First-principles data

CoO(iPr-amd) adsorbed on Co(0001), iPr-amd: N,N'-diisopropylacetamidinate
functional: rev-vdW-DF2
shortest bond from adsorbate Co to surface Co: 2.24 Å
shortest bond from adsorbate N to surface Co: 2.02 Å
shortest bond from adsorbate O to surface Co: 1.92 Å
longest C-C bond length within the adsorbate: 1.53 Å
longest C-N bond length within the adsorbate: 1.51 Å
Co-N bond length within the adsorbate: 1.92 Å

Co(CH3C(O)CHC(CH2)O)(acac)2 adsorbed on Si-terminated CoSi2(111), acac: acetylacetonate
functional: rev-vdW-DF2
remark: some starts fell apart, so it may be short-lived
shortest bond from adsorbate Co to surface Co: 2.71 Å
shortest bond from adsorbate Co to surface Si: 2.81 Å
shortest bond from adsorbate C to surface Si: 2.00 Å
shortest bond from adsorbate O to surface Si: 1.74 Å
longest C-C bond length within the adsorbate: 1.51 Å
longest Co-O bond length within the adsorbate: 2.00 Å

Co(CO)/CoAl(110) with mixed Al/Co termination
functional: rev-vdW-DF2
shortest bond from adsorbate Co to surface Co: 2.18 Å
shortest bond from adsorbate Co to surface Al: 2.60 Å
shortest bond from adsorbate C to surface Co: 1.76 Å
Co-C bond length within the adsorbate: 1.96 Å
C-O bond length within the adsorbate: 1.19 Å